Computed values

[PET-MAD-S 1.6 (machine-learned potential)] CaRu6P4 in P-6m2, neutral Ru vacancy (11-fold site), 33-atom cell, from the pure elements: ΔEf = 1.21 eV
[optB88-vdW] Ge₃SiC₄ in Pm, monoclinic, neutral V_C (site 1 of 4), 32-atom cell, from the pure elements (remark: doubtful: it includes the strain energy of another functional's geometry): ΔEf = -0.85 eV
[optB88-vdW] Ba₂SrAu in P4/mmm, tetragonal, neutral V_Au, 32-atom cell, from the pure elements (remark: doubtful: it includes the strain energy of another functional's geometry): ΔEf = 1.81 eV
[DFT-HSE06] Ni4AlGe in Pmc21, neutral Ge vacancy, 24-atom cell, from the pure elements (remark: doubtful: it includes the strain energy of another functional's geometry): ΔEf = 3.13 eV
[DFT-HSE06] MgZrCo₄ in F4̄3m, cubic, neutral V_Co, 24-atom cell, from the pure elements (remark: doubtful: it includes the strain energy of another functional's geometry): ΔEf = 0.99 eV
[PET-MAD-S 1.6 (machine-learned potential)] Th2Pd2In in P4/mbm, neutral Th-on-Pd antisite, 30-atom cell, from the pure elements: ΔEf = 3.17 eV
[DFT-PBEsol] Pd5CuSn2 in Pbam, neutral Cu vacancy, 32-atom cell, from the pure elements: ΔEf = 0.78 eV
[DFT-PBEsol] Hf2TaNb3C6 in P-3m1, neutral C vacancy (next to 6 Nb), 48-atom cell, from the pure elements (remark: doubtful): ΔEf = 0.16 eV
[DFT-HSE06] InAlS₂ in Pnma, orthorhombic, neutral V_S (3-fold site), 32-atom cell, from the pure elements (remark: doubtful: it includes the strain energy of another functional's geometry): ΔEf = 3.86 eV
[DFT-PBEsol] HfPd14Ag in P4/mmm, neutral Hf-on-Pd antisite (site 2 of 5), 32-atom cell, from the pure elements: ΔEf = -3.31 eV
[optB88-vdW] InAl₃B₂P₆ in P1, triclinic, neutral B_P (site 6 of 6), 24-atom cell, from the pure elements (remark: doubtful: it includes the strain energy of another functional's geometry): ΔEf = 1.62 eV
[DFT-PBEsol] Mo₅RuPtAl in Pmm2, orthorhombic, neutral Pt_Mo (site 3 of 3), 32-atom cell, from the pure elements: ΔEf = 0.84 eV
[r2SCAN+D4] Ag₆Al₅ in Cm, monoclinic, neutral V_Al (next to 4 Ag and 8 Al), 33-atom cell, Al-rich (remark: doubtful: it includes the strain energy of another functional's geometry): ΔEf = 0.74 eV
[SG4] Y₂Pt₄CuGe₃ in P4̄m2, tetragonal, neutral Ptᵢ, 30-atom cell, from the pure elements (remark: doubtful: it includes the strain energy of another functional's geometry): ΔEf = 0.77 eV
[DFT-r2SCAN] Ir₆CoNi in C2/m, monoclinic, neutral V_Ir (next to 3 Co, 8 Ir and 1 Ni), 32-atom cell, from the pure elements: ΔEf = 2.01 eV
[MACE-MPA-0 (machine-learned potential)] TiGeO₄ in Pmc2₁, orthorhombic, neutral V_Ti, 24-atom cell, from the pure elements (remark: doubtful: it relaxed to a cell whose proportions differ from the given one's by over 8%): ΔEf = 13.00 eV
[BEEF-vdW] Ba₃SiCl₂ in Immm, orthorhombic, neutral V_Cl, 30-atom cell, from the pure elements (remark: doubtful: it includes the strain energy of another functional's geometry): ΔEf = 4.48 eV
[MACE-MPA-0 (machine-learned potential)] Y₅Sc₃As₈ in R3̄m, rhombohedral, neutral V_Y (site 1 of 3), 32-atom cell, from the pure elements: ΔEf = 5.57 eV
[PET-OMAD-S (machine-learned potential)] Nb₁₁W₅ in Pm3̄m, cubic, neutral V_W (site 2 of 3), 32-atom cell, W-rich: ΔEf = 2.75 eV
[rev-vdW-DF2] ZrMo3S6Te2 in P3m1, neutral Mo vacancy (site 3 of 3), 36-atom cell, from the pure elements: ΔEf = 3.73 eV
[r2SCAN+D3(BJ)] Sc5Ir3 in P63/mcm, neutral H interstitial, 32-atom cell, Ir-rich: ΔEf = -0.93 eV
[r2SCAN+SOC] Sr₂Ir₄InGe₃ in P4̄m2, tetragonal, neutral V_Ir (site 1 of 3), 30-atom cell, from the pure elements (remark: doubtful: it includes the strain energy of another functional's geometry): ΔEf = 1.32 eV
[DFT-r2SCAN] La2NiGeO6 in C2/m, neutral Li interstitial, 30-atom cell, from the pure elements (remark: not the ground state): ΔEf = 2.50 eV
[DFT-HSE06] EuBi2O4Br in P4/mmm, neutral Bi vacancy, 32-atom cell, from the pure elements (remark: doubtful: it includes the strain energy of another functional's geometry): ΔEf = 8.27 eV